{"compound": "MgCd3SeTe2S", "space_group": "#6", "method": "BEEF-vdW", "calculated band gap [eV]": 0.39}
{"compound": "Ti-Ag compound Ti3Ag4", "space_group": "#139", "method": "DFT (PBEsol)", "density of states within about 0.2 eV of the Fermi energy [states/eV per atom]": 0.554, "spin polarisation near the Fermi level [%]": 6.46, "Voigt–Reuss–Hill shear modulus [GPa]": 52.13, "isotropic Young's modulus in the Voigt–Reuss–Hill (VRH) scheme [GPa]": 138.4, "second-order elastic constant C11 [GPa]": 159.9, "second-order elastic constant C12 [GPa]": 131.2}